Calculated properties

At the PBEsol level, MgCuGe (space group #129) shows a density of 5.47 g cm⁻³, a ΔE vs. competing phases of -11 meV atom⁻¹ and an electronic DOS g(EF) of 0.29 per eV per atom.

At the r²SCAN+U level, tristrontium tungstate (Sr3WO6) (space group #14) shows a density of 6.10 g cm⁻³ and a ΔE vs. competing phases of 5 meV atom⁻¹.